Calculated properties

Ga7AlSbP2As5 in Pm | PBEsol | E_mix (ref. Ga7AlP3As5 and Ga7AlSb3As5, both Pm): 12.14 meV per atom